r2SCAN predicts that ScPdGa (Pnma) has a G of 35 GPa and an E-modulus of 96 GPa.
r2SCAN gives Zn₁₇CrW₁₈N₃₆ (C2/m) a G of 92 GPa and an E-modulus of 249 GPa.
r2SCAN+rVV10 gives Ba₃Co₁₀O₁₇ (R-3m) a G of 53 GPa and an E-modulus of 139 GPa.
r2SCAN+rVV10 predicts that Pb₂Te₃ (C2/c) has a G of 14 GPa and an E-modulus of 36 GPa.
r2SCAN predicts that Ca₂CrNbO₆ (P2₁/c) has a G of 104 GPa and an E-modulus of 262 GPa.
r2SCAN gives lead metagermanate (R-3) a G of 24 GPa and an E-modulus of 60 GPa.
r2SCAN gives MnRhAl₂ (I4/mmm) a G of 70 GPa and an E-modulus of 181 GPa.
r2SCAN+rVV10 predicts that Sc₇Sb₂Te₂ (Imm2) has a G of 36 GPa and an E-modulus of 94 GPa.
r2SCAN+rVV10 predicts that SbSi₂Te₄ (C2/m) has a G of 20 GPa and an E-modulus of 52 GPa.
r2SCAN+rVV10 gives HZO (P2₁/c) a G of 103 GPa and an E-modulus of 268 GPa.
PBEsol predicts that Zr₄NiP (P4/mcc) has a G of 51 GPa and an E-modulus of 136 GPa.
r2SCAN predicts that La₄GeSe₃ (I4/mmm) has a G of 39 GPa and an E-modulus of 99 GPa.